{"compound": "H-covered Si(100)-p(2×1) with all dimers doubly occupied (one H per dimer Si)", "system": "surface Si atom (bonded to H and 2 Si, and to O of the adsorbate; 0.1 Å above the adsorbate-free surface's top heavy atom; one of 2 alike) beside reacted H2O2 (split into O (on Si) and H2O (with no bond to the surface)), adsorbate coverage of 0.85 per nm²", "method": "r²SCAN+rVV10", "remark": "other products may be lower", "bond length Si-H [Å]": 1.49, "bond length Si-Si [Å]": 2.35, "bond length Si-O (to the adsorbate) [Å]": 1.67}
{"compound": "bare alpha-Al2O3 (0001)", "system": "Si atom (bonded to 2 H and 2 N, and to O of the surface) of intact adsorbed SiH2(NHtBu)2, adsorbate coverage of 0.73 per nm²", "method": "r²SCAN+rVV10", "remark": "partly dissociated, with a bond stretched by over 18%; a bond of the surface opens", "bond length Si-H [Å]": 1.48, "shortest bond length Si-N [Å]": 1.99, "longest bond length Si-N [Å]": 2.03, "bond length Si-O (to the surface) [Å]": 1.73, "height above the adsorbate-free surface's top heavy atom [Å]": 2.0}
{"compound": "dried amorphous SiO2 substrate with exposed, strained silicon sites and 1.4 × 10¹⁴ free OH groups per cm²", "system": "surface Si atom (bonded to H and 3 O; 1.4 Å below the adsorbate-free surface's top heavy atom) beside reacted SiHMe3 (split into C3H9Si (on O) and H (on Si)), adsorbate coverage of 0.69 per nm²", "method": "r²SCAN+rVV10", "remark": "one small patch, and a learned potential made the glass; the surface is metastable, as it has a lower form; other products may be lower", "bond length Si-H [Å]": 1.47, "shortest bond length Si-O [Å]": 1.62, "longest bond length Si-O [Å]": 1.64}